r2SCAN molecular dynamics run on Si(100)-(2×1) surface with all dimers doubly occupied by Br (one per dimer atom), one impact of a neutral 50 eV Ar atom, incident at 30° from the normal, on a line that passes 1.79 Å from Br 2.1 Å above the top and 1.40 Å from Si at the top, slab at 0 K, depths below the host's highest atom, negative above it (remark: one trajectory, not a mean) finished: depth of the projectile (at 0.8 fs) = -5.95 Å, depth of the projectile (at 5 fs) = -5.39 Å, depth of the projectile (at 9.2 fs) = -4.83 Å, depth of the projectile (at 13.4 fs) = -4.27 Å, depth of the projectile (at 17.7 fs) = -3.72 Å, depth of the projectile (at 22.2 fs) = -3.21 Å